At the r2SCAN+rVV10 level, a vacuum-separated HfO₂ (101) slab containing 8 cation planes and constructed from the non-centrosymmetric orthorhombic structure (space group Pca2_1) (3 HCl added per 36 Å² cell on each of the two surfaces, polar c axis, (+) and (−) faces those of the as-cut slab) (remark: not checked against measurements; the film left that phase as it relaxed, and what it became depends on the search) shows a spacing between cation layers 1 and 2 (counted from the polarization's positive face) of 1.925 Å, a spacing between cation layers 2 and 3 (counted from the polarization's positive face) of 1.946 Å, a spacing between cation layers 3 and 4 (counted from the polarization's positive face) of 1.921 Å, a spacing between cation layers 4 and 5 (counted from the polarization's positive face) of 1.952 Å, a spacing between cation layers 5 and 6 (counted from the polarization's positive face) of 1.915 Å and a spacing between cation layers 6 and 7 (counted from the polarization's positive face) of 1.949 Å. At the r2SCAN+rVV10 level, a vacuum-separated Hf₀.₅Zr₀.₅O₂ (100) slab containing 4 cation planes and constructed from the antipolar orthorhombic structure (space group Pbca) (10.0 x 5.2 x 5.1 Å reference cell for hkl, interleaved Hf and Zr planes, uncovered surfaces) (remark: not checked against measurements) shows a spacing between cation layers 1 and 2 (counted from the surface, mean of both faces) of 2.257 Å and a spacing between cation layers 2 and 3 (counted from the surface, mean of both faces) of 2.709 Å. At the r2SCAN+rVV10 level, a vacuum-separated ZrO₂ (001) slab containing 12 cation planes and constructed from the non-centrosymmetric orthorhombic structure (space group Pca2_1) (polar along c, added OH⁻/H⁺ ion pairs at 1 per 27 Å² cell, anion on the positive face and cation on the negative) (remark: not checked against measurements) shows a spacing between cation layers 1 and 2 (counted from the polarization's positive face) of 2.442 Å, a spacing between cation layers 2 and 3 (counted from the polarization's positive face) of 2.527 Å, a spacing between cation layers 3 and 4 (counted from the polarization's positive face) of 2.531 Å, a spacing between cation layers 4 and 5 (counted from the polarization's positive face) of 2.539 Å, a spacing between cation layers 5 and 6 (counted from the polarization's positive face) of 2.540 Å and a spacing between cation layers 6 and 7 (counted from the polarization's positive face) of 2.540 Å.